DFT results

Calculations on wurtzite H<sub>4</sub>NF with PBE yield a static dielectric constant κ of 4.
Calculations on normal spinel Mg<sub>2</sub>TiO<sub>4</sub> with PBEsol+D3(BJ) yield a static dielectric constant κ of 10. Experiment gives it a static permittivity of 16 (ceramic).